DFT results

WC gives TiNbZn₂ (space group P4/mmm) (-1% uniaxial strain along [100]) a mean density of states in a window of roughly ±0.2 eV centred on E_F of 0.697 states/eV per atom and a mean magnitude of the group velocity on the Fermi surface of 3.771 10⁵ m/s.
AM05 predicts that PdPtSi₂ (space group Pmc2₁) (on the lattice of CoPtSi2) has a mean density of states in a window of roughly ±0.2 eV centred on E_F of 0.252 states/eV per atom.
DFT-r2SCAN predicts that Al3GaN2As2 (space group Amm2) has a mean density of states in a window of roughly ±0.2 eV centred on E_F of 0.138 states/eV per atom.
HSE12s gives Cu3Ni (space group R-3m) a mean density of states in a window of roughly ±0.2 eV centred on E_F of 0.292 states/eV per atom and a mean magnitude of the group velocity on the Fermi surface of 9.461 10⁵ m/s.